{"compound": "cubic WO3", "space_group": "No. 221", "system": "+3.6% equibiaxial strain in (111), other strain components zero", "method": "DFT (r2SCAN)", "calculated E_gap [eV]": 0.79, "observed": "unstrained WO3 (phase not stated): band gap 2.8 eV (indirect, approximate)"}